{"compound": "Au2CdZn3AlGaS8", "space_group": "P1", "method": "MACE-MPA-0 (machine-learned potential)", "ΔEf [eV per atom]": -0.63}
{"compound": "chromium(VI) fluoride", "space_group": "R-3", "system": "at p = 4 GPa", "method": "vdW-DF3-opt2", "theoretical minimum vertical band gap [eV]": 1.929}
{"compound": "InGa2AlO6", "space_group": "R-3", "system": "(0001)-plane biaxial strain: +1.5%", "method": "r²SCAN", "remark": "without LO-TO splitting", "highest phonon wavenumber at q = 0 (without LO–TO splitting) [cm^-1]": 675}
{"compound": "Ta5Rh", "space_group": "P4/mmm", "method": "r²SCAN", "out-of-plane (c-axis) ρλ product [10⁻¹⁶ Ω m²]": 18.21}